{"formula": "CoCuRh4O8", "sg": "F-43m", "case": "-0.75% uniaxial strain along [001]", "xc": "PET-OMat-S (machine-learned potential)", "strain energy [meV atom⁻¹]": 0.237, "uniaxial tensile stress (negative in compression) [GPa]": -0.834}
{"formula": "Bi4AuGd2", "sg": "P-4m2", "xc": "SevenNet-0 (machine-learned potential)", "E_f [eV per atom]": -0.6}
{"formula": "gamma-Si3N4", "expt.": "band gap 5.05 eV (γ, spinel)", "xc": "HSE06@PBE", "calculated smallest direct gap [eV]": 4.769}
{"formula": "Pb2KBr5", "sg": "I4/mcm", "xc": "PET-OMat-S (machine-learned potential)", "average volume per atom [Å³/atom]": 34}